Calculated properties

Q: What does HSE give for a Cd-for-Zn substitution (CdZn) in Pd₈Zn₂P (space group P4/mmm) (substituted fraction x = 1/8)?
A: The mean density of states in a window of roughly ±0.4 eV centred on E_F is 0.405 states/eV per atom.

Task: estimate the r²SCAN+SOC result for a Cl-for-Te substitution (ClTe) (site 2 of 3) in a sheet of Ta₂Te₃ (substituted fraction x = 1/18).
Answer: mean density of states in a window of roughly ±0.4 eV centred on E_F 0.380 states/eV per atom

Q: What does HSE give for NbTi5O12 (space group C2/m)?
A: The mean density of states in a window of roughly ±0.4 eV centred on E_F is 0.371 states/eV per atom.

Q: What does HSE give for a Si-for-Ga substitution (SiGa) in HfGaAl (space group P4/nmm) (substituted fraction x = 1/8)?
A: The mean density of states in a window of roughly ±0.4 eV centred on E_F is 0.338 states/eV per atom.

Task: estimate the DD-r²SCANH result for CaLaCuTe₃ (space group Cmcm).
Answer: calculated largest E_g near the Fermi energy 1.650 eV and calculated occupied-unoccupied gap 1.650 eV

Q: What does r²SCAN+rVV10 give for a neutral K vacancy defect (VK) (site 1 of 2) in K₂SrThS₄ (space group P2/m) (supercell of 48 atoms) (remark: doubtful)?
A: The total magnetization of the cell is 0.450 μB and the maximum site-projected spin moment is 0.115 μB.

Q: What does GGA-PBEsol give for La₄Au₂Ag₃ (space group P3̄m1)?
A: The lattice parameter a is 5.100 Å and the c lattice constant is 9.819 Å.

Q: What does rVV10 give for HfTiZr₂Se₂Te₆ (space group P1)?
A: The V/N is 29.3 Å³ per atom.

Q: What does PBEsol+D3(BJ) give for Hg4Zn4SeSTe6 (space group P1) (remark: doubtful: it includes the strain energy of another functional's geometry)?
A: The excess enthalpy over a mechanical mixture of Cm Hg₂Zn₂STe₃ and Cm Hg₂Zn₂SeTe₃ is -0.316 meV atom⁻¹.

Q: What does HSE give for Sb substituting for Se in 2H-WSe2 (space group P63/mmc) (1 in 16)?
A: The calculated occupied-unoccupied gap is 0.000 eV.

Q: What does r²SCAN give for a Mo-for-Ti substitution (MoTi) in Ti₂CrZn (space group P4/mmm) (substituted fraction x = 1/16)?
A: The mean density of states in a window of roughly ±0.4 eV centred on E_F is 0.914 states/eV per atom.

Task: estimate the HSE result for an Al-for-Si substitution (AlSi) in Hg₄SiSe₆ (space group Cc) (substituted fraction x = 1/4).
Answer: calculated largest E_g near the Fermi energy 0.654 eV

Q: What does r²SCAN+SOC give for a Ga₅AlN₃As₃(101̄0) slab (space group P31m) (10.7 Å thick layer)?
A: The ionization energy is 4.63 eV.

Task: estimate the r²SCAN result for a Li-for-Si substitution (LiSi) (site 1 of 2) in SiO₂ (space group C2/m) (substituted fraction x = 1/12).
Answer: lattice parameter a 11.34 Å, b-axis length 9.316 Å, c lattice constant 5.060 Å, average bond length at the dopant site (4 nearest neighbors) 1.841 Å and per-atom volume change ΔV/V_0 5.121 %

Task: estimate the HSE result for a neutral Te-on-Y antisite (TeY) (5-fold site) in Y₈CTe₃S₃ (space group R3̄m) (supercell of 30 atoms).
Answer: mean density of states in a window of roughly ±0.4 eV centred on E_F 0.346 states/eV per atom

Q: What does r²SCAN+D3(BJ) give for a 2D sheet of SbSe₂ (space group R3̄m) (4 ML)?
A: The energy of cleavage is 0.37 J m⁻².

Task: estimate the LDA result for a neutral H vacancy defect (VH) in rock-salt NaH (supercell of 54 atoms).
Answer: total magnetization of the cell 1 μB and maximum site-projected spin moment 0.017 μB

Q: What does GAM give for a neutral Pd vacancy defect (VPd) (site 2 of 5) in Hf₃Pd₁₂Ag (space group P4/mmm) (supercell of 32 atoms)?
A: The mean density of states in a window of roughly ±0.4 eV centred on E_F is 0.337 states/eV per atom.

Q: What does r²SCAN+D3(BJ) give for a Si-for-As substitution (SiAs) (site 2 of 2) in In₄P₂AsSb (space group Cm) (substituted fraction x = 1/4) (remark: doubtful)?
A: The substitutional energy is 1.62 eV.

Task: estimate the HSE result for a PdNi₂Ge₂(010) slab (space group Pm) (12.9 Å thick layer).
Answer: electron work function 4.70 eV

Task: estimate the LDA result for a neutral C vacancy defect (VC) (site 2 of 5) in Nb₂Si₃C₅ (space group P3m1) (40-atom supercell, referenced to the pure elements) (remark: doubtful: it includes the strain energy of another functional's geometry).
Answer: E_form 1.64 eV

Q: What does HSE give for a neutral Te vacancy defect (VTe) in Pd₅Te (space group Cmmm) (36-atom host supercell, Pd-rich regime) (remark: doubtful: it includes the strain energy of another functional's geometry)?
A: The E_form is 1.01 eV.

Q: What does r²SCAN give for the (10-10) surface of Nb2RuCo3 (space group P63/mmc) (8.2 Å film)?
A: The avg. NN distance r_NN is 2.454 Å, the film thickness measured between the outermost atomic centers is 6.871 Å and the shortest interatomic distance is 2.180 Å.

Task: estimate the GGA-PBEsol result for a Rb-for-Cs substitution (RbCs) in CsK₂Au₃Sb₂ (space group R3̄m) (substituted fraction x = 1/4).
Answer: substitutional energy 0.15 eV

Q: What does r²SCAN+SOC give for a La₄CuZn(110) slab (space group P4/mmm) (10.5 Å thick layer) (remark: doubtful: it includes the strain energy of another functional's geometry)?
A: The surface energy γ is 0.78 J m⁻².

Task: estimate the r²SCAN-L result for a Sc₃AsTe₂(010) slab (space group C2/c) (12.0 Å thick layer).
Answer: electron work function 3.38 eV

Q: What does r²SCAN+D3(BJ) give for a 2D sheet of PdZrMoSe₆ (space group Cm) (2 ML)?
A: The energy of cleavage is 0.49 J m⁻².

Q: What does GGA-PBEsol give for S substituting for O in KTlO2 (space group R-3m) (1 in 26)?
A: The substitutional energy is 1.72 eV.

Task: estimate the HSE result for the (11-20) surface of Ba2AuO2I (space group R-3m) (4.3 Å film).
Answer: calculated direct band gap 3.312 eV

Q: What does r²SCAN give for GaAl₄P₄As (space group Imm2)?
A: The formation energy from the elements is -0.68 eV atom⁻¹.

Task: estimate the r²SCAN+rVV10 result for a FrMnBr₃(101̄0) slab (space group P6₃/mmc) (6.6 Å thick layer) (remark: not the ground state; doubtful: it includes the strain energy of another functional's geometry).
Answer: surface energy γ 0.18 J m⁻²

Q: What does r²SCAN+SOC give for RbSmC2O6 (space group C2/c)?
A: The magnetic moment per atom is 0.50 μB/atom.